{"formula": "rutile GeO2", "sg": "P42/mnm", "case": "Mn on Ge's site, charge 0, spin 3/2, about D2h symmetry, nucleus: Ge with 6 O at 1.87 to 1.91 Å, 2.87 Å from the atom with the most spin, mean of 2 alike", "xc": "DD-PBE0 on HSE06 geometries", "e²qQ/h of ⁷³Ge [MHz]": 17.5, "∫(ρ↑ − ρ↓) dV over the atom's Voronoi cell [electrons]": 0.006}